{"compound": "the 180° domain wall on (10-10) in wurtzite Al0.546Sc0.454N", "system": "the zigzag inversion boundary IDB*, one random arrangement of 216 sites", "method": "r²SCAN+rVV10", "lattice constant a (of a single domain) [Å]": 3.337, "lattice constant c (of a single domain) [Å]": 4.922}
{"compound": "dissociative electron attachment to gas-phase RhCl2 yielding Cl⁻ and RhCl", "method": "r²SCAN-D4//ωB97X-D3(BJ)", "remark": "not checked against measurements", "thermochemical threshold energy at 0 K [eV]": -0.09}
{"compound": "bare W(110) surface", "system": "reaction [C2H5O]* + Hf(OtBu)4 → OtBu* + [C2H5O]Hf(OtBu)3 (Hf(OtBu)4 = tetrakis(tert-butoxo)hafnium) at a full inhibitor layer of ethanol (bound by EtOH → C2H5O* + ½ H2; 6.7 per nm²), less one molecule per cell,, 1.48 nm² cell, gas at 10 Pa", "method": "transition-state theory on rev-vdW-DF2//r²SCAN+rVV10", "remark": "not checked against measurements; from a constrained structure, not a true saddle; the reference layer relaxed to a lower form; with estimated vibrations", "log10 of the rate constant of the reaction from the adsorbed state in s⁻¹ (250 °C)": -37.9}
{"compound": "amorphous HfO2 surface with an OH density of 6.7 nm⁻²", "system": "reaction [C2H5S]* + HfCl4 → Cl* + [C2H5S]HfCl3 at a full inhibitor layer of ethanethiol (bound by EtSH + OH* → C2H5S* + H2O; 3.3 per nm²), less one molecule per cell,, 1.19 nm² cell, gas at 10 Pa", "method": "transition-state theory on rev-vdW-DF2//r²SCAN+rVV10", "remark": "not checked against measurements; from a constrained structure, not a true saddle; in the adsorbed product the ligand only bridges to the surface; one patch of a glass that a learned potential made; the true top may be higher; with estimated vibrations", "log10 of the net rate per site in s⁻¹, ignoring competing reactions (150 °C)": -1.2, "log10 of the net rate per site in s⁻¹, ignoring competing reactions (250 °C)": 2.8, "log10 of the net rate per site in s⁻¹, ignoring competing reactions (350 °C)": 3.9}